Calculated properties

According to DFT-PBEsol, wurtzite ZnO (space group #186) (+2.4% biaxial strain in the (10-10) plane, other dimensions held) has a strain energy per atom of 12.87 meV/atom and an average in-plane stress (tensile positive) of 6.967 GPa.

At the PET-OMAD-S (machine-learned potential) level, AlAgSe2 (space group #115) (+0.75% biaxial strain in the (001) plane) shows a strain energy per atom of 0.451 meV/atom and an average in-plane stress (tensile positive) of 0.405 GPa.